Computed values

| compound | space group | system | method | remark | result | lab value |
|---|---|---|---|---|---|---|
| BaTiO3 | Amm2 | Ti-site Ni, biaxial ε_∥ = +1% on (001), 16.7% Ni | HSE06 | - | calculated gap between filled and empty levels 1.573 eV | - |
| Cu3Au-type PtNi3 | - | Pt-site Ag, 25% Ag substitution | PBE | - | density of states within about 0.4 eV of the Fermi level 1.456 states/eV per atom; spin polarisation near the Fermi level -61.15 %; net spin moment of the cell 9.434 μB; largest spin moment on one atom 0.728 μB | - |
| ScInGa2O6 | R3 | neutral Ga vacancy (site 1 of 2), 40-atom cell, from the pure elements | r2SCAN | - | formation energy 9.37 eV | - |
| CoNiAl2(0 0 1) surface | Cmcm | 6.1 Å slab | PBE | - | density of states within about 0.2 eV of the Fermi level 0.576 states/eV per atom; largest spin moment on one atom 0.000 μB | - |
| Zr2SnGeSi2N8 | Pm | - | mBJ | doubtful | hole mass (harmonic mean over directions) 1.979 m_e | - |
| WFeCo2P2 | Pmn2_1 | - | PBEsol | - | net magnetic moment 0.37 μB/atom | - |
| SiSe2(1 1 0) surface | I-42d | 8.0 Å slab | PBE | - | electron affinity 4.30 eV | - |
| monoclinic HfO2 | - | - | WC | - | calculated widest gap near the Fermi level 3.960 eV; calculated gap between filled and empty levels 3.960 eV | band gap 5.8 eV (monoclinic) |
| MgZnSSe | P3m1 | (11-20) surface, 8.1 Å film | PBE+U | - | electron affinity 3.50 eV | - |
| Ta3SeS5 | - | atomically thin sheet | PBEsol | doubtful: the cell and its end members may not have kept one structure | energy of mixing from TaS2 and TaSe2 as such sheets -2.533 meV/atom | - |
| Ga4ScAl3P8 | Fmm2 | - | PBEsol | - | volume 20.9 Å³/atom | - |
| NaYBi | I4/mmm | (100) surface, 9.6 Å film | PBEsol | - | mean distance to the nearest neighbour 3.134 Å; distance between the film's outermost nuclei 7.564 Å; shortest distance between two atoms 3.072 Å | - |
| GeSiO4(1 0 0) surface | Pmn2_1 | 8.4 Å slab | PBEsol | - | ionization energy 6.89 eV | - |
| Au | Im-3m | (110) surface, 6.9 Å film | optB88-vdW | - | density of states within about 0.2 eV of the Fermi level 0.300 states/eV per atom | - |
| SiGe5N8 | Pm | - | r2SCAN | - | lattice constant a 7.966 Å; lattice constant b 3.052 Å; lattice constant c 7.981 Å | - |
| LiCoMnO4 | Imma | Mn-site Fe, 1/4 substitution | PBE | - | net spin moment of the cell 11 μB; largest spin moment on one atom 2.475 μB | - |
| Al2PAs(11-20) surface | R3m | 9.9 Å slab | PBE | - | ionization energy 5.47 eV | - |
| Bi4Sb3As | R3m | - | RPBE+D3 | - | calculated band gap 0.00 eV | - |
| ZrO2 | - | (001)-oriented film, ~8 Å thick | PBE | - | ionization energy 7.10 eV | - |
| Mg3CdPb2O8 | R-3m | - | MACE-MPA-0 (machine-learned potential) | - | bulk modulus 119 GPa | - |
| InGaAlAs3 | P3m1 | - | HSEsol | - | calculated smallest direct gap 0.914 eV | - |
| FeNiB2(0 1 0) surface | Amm2 | 7.1 Å slab | RPBE | - | work function 4.31 eV | - |
| InGaNSb(11-20) surface | P3m1 | 5.8 Å slab | RPBE+D3 | doubtful: it includes the strain energy of another functional's geometry | surface energy 0.41 J/m2 | - |
| CaGa2GeTe(11-20) surface | P6_3mc | 4.2 Å slab | PBE | - | surface energy 0.49 J/m2 | - |
| orthorhombic perovskite SrZrO3 | Pnma | - | HSE06 | - | calculated smallest direct gap 5.274 eV | - |
| Si5C4Ge | Cm | neutral vacancy on the C sublattice (site 1 of 2), supercell of 30 atoms | LDA | - | density of states within about 0.4 eV of the Fermi level 0.114 states/eV per atom | - |
| BiSb5Te9 | Cm | atomically thin sheet, 1L nanosheet | r2SCAN+D3(BJ)-ATM | doubtful: it includes the strain energy of another functional's geometry | formation energy -0.10 eV/atom | - |
| normal spinel MgIn2O4 | - | - | SevenNet-0 (machine-learned potential) | - | volume 13.3 Å³/atom | - |
| rock-salt NaF | Fm-3m | Na-site Ag, 1/16 substitution | PET-OMat-S (machine-learned potential) | - | substitution energy 3.64 eV | - |
| Hf2SnPbSi4O16 | Imm2 | - | PBEsol | - | mean electron effective mass 0.34 m_e | - |
| Ti2ReB2 | P4/mbm | Re-site Cr, 1/6 substitution | PBE | - | density of states within about 0.4 eV of the Fermi level 0.330 states/eV per atom | - |
| ScInSb2Te6 | - | neutral vacancy on the Te sublattice (site 3 of 6) in a sheet, 20-atom supercell, referenced to the pure elements | PBE | doubtful: it includes the strain energy of another functional's geometry | formation energy 1.49 eV | - |